gaseous NiCl2(cod) (name: dichloro(1,5-cyclooctadiene)nickel) was studied in ωB97M-V//ωB97X-D3(BJ), where its anion relaxation energy (E_relaxed − E_neutral geometry) equals -0.33 eV.